When MnNi<sub>2</sub>Pt in P4/mmm, tetragonal is calculated with r2SCAN meta-GGA, the modulus of rigidity (G) is 99 GPa and the Young's modulus E is 255 GPa.